{"compound": "ordered Cd₀.₅Zn₀.₅S", "space_group": "R3m", "method": "PBEsol+D3", "bulk modulus B [GPa]": 77}
{"compound": "CoAl2O4", "space_group": "Fd-3m", "method": "LDA", "remark": "doubtful", "electron band mass [m_e]": 2.20}
{"compound": "ScN", "space_group": "Fm3̄m", "system": "on the lattice of NbN", "method": "AM05", "density of states within about 0.2 eV of the Fermi energy [states/eV per atom]": 0.037, "G_VRH [GPa]": 191.6, "Young's modulus (Voigt–Reuss–Hill average) [GPa]": 463.4, "second-order elastic constant C11 [GPa]": 551.8, "second-order elastic constant C12 [GPa]": 123.0, "second-order elastic constant C44 [GPa]": 177.7}
{"compound": "TiO2", "space_group": "P3221", "system": "+1.6% uniaxial strain along [1-100], other dimensions held", "method": "PBEsol", "remark": "doubtful", "hole eff. mass (directional harmonic avg.) [m_e]": 1.692, "lab value": "unstrained TiO2 (anatase, I41/amd): hole mass = 0.8 m_e"}